Calculated properties

| formula | space group | system | theory | remark | result |
|---|---|---|---|---|---|
| CCN* on Ru(0001) | - | - | RPBE//rev-vdW-DF2 | the same calculation in rev-vdW-DF2 missed its lab check | ΔE_form with CH₄, NH₃ and H₂ gases as the energy reference 4.09 eV |
| H atom elimination from MgH₂ upon gas-phase electron capture to leave the MgH⁻ anion | - | - | r2SCAN-D4//ωB97X-D3(BJ) | not checked against measurements | reaction threshold energy from thermochemistry at 0 K 2.13 eV |
| orthorhombic TiSi₂ | Fddd | Pd_Ti, with a the shortest axis and c the longest | PBEsol | not checked against measurements | ΔE_f relative to the most stable Pd site (Ti-rich limit set by E_f = 0 for a native defect) 1.24 eV; ΔE_f relative to the most stable Pd site (Si-rich limit set by E_f = 0 for a native defect) 0.00 eV; ΔE_f relative to the most stable Pd site (midpoint chemical potentials) 0.00 eV |
| SiO₂ (amorphous, dried, strained exposed Si, 1.4 free OH/nm²) | - | SiH4 adsorbed, 1.45 nm² cell | transition-state theory on optB88-vdW//r2SCAN+rVV10 | not checked against measurements; one patch of a glass that a learned potential made; the slab has a lower form | molecular desorption activation energy from the local Arrhenius slope at 250 °C 0.32 eV; lg(k_des/s⁻¹), molecular desorption, T = 150 °C 10.2; lg(k_des/s⁻¹), molecular desorption, T = 250 °C 10.9; lg(k_des/s⁻¹), molecular desorption, T = 350 °C 11.4; lg(k_des/s⁻¹), molecular desorption, T = 450 °C 11.7 |